Computed values

formula & space group & system & functional & D(E) averaged from about 0.4 eV below to about 0.4 eV above E$_F$ [states/eV per atom] & spin polarization near the Fermi level [%] & net μ$_{spin}$ per cell [Bohr magnetons] & maximum atom-resolved spin moment [Bohr magnetons] \\
\hline
ordered CoNiSi$_{0.5}$Ge$_{0.5}$ & Pm, #6 & Au at the Ni position (site 1 of 4), 25% Au substitution & r2SCAN meta-GGA & 0.564 & -26.24 & 2.514 & 1.218 \\